DFT results

r2SCAN+rVV10 predicts that a top Co atom (originally bonded to 5 Cl) carrying 2 N2H4 on CoCl2(10-14) (1.49 nm² cell) has a Bader charge of the Co atom of 1.24 e, a total Bader charge of the ligands of 0.28 e, an outward displacement of the Co atom of 0.19 Å, a length of the Co atom's shortest bond to the surface of 2.40 Å and a number of the Co atom's remaining bonds to the surface of 4.